crystal & space group & case & theory & result \\
\hline
YScN2 & P4/mmm & -4.5% uniaxial strain along [100] & PBEsol & atomic volume 12.5 Å^3/atom \\
Pb$_{3}$ZrTi$_{2}$O$_{9}$ & No. 25 & - & SCAN & calculated minimum direct band gap 2.651 eV \\
ordered MoSSe$_{0.5}$Te$_{0.5}$ & No. 156 & (0001) plane strained biaxially by -3% & HSE06@PBE & calculated minimum direct band gap 1.591 eV \\
GeZnO$_{2}$ & No. 156 & - & vdW-DF-C09 & calculated bandgap 0.67 eV \\